{"formula": "C₆H₂Cl₂O₄", "sg": "P2₁/c", "xc": "PET-OMat-S+D3(BJ) (machine-learned potential)", "remark": "without LO-TO splitting", "highest optical phonon frequency at Γ [cm^-1]": 2988}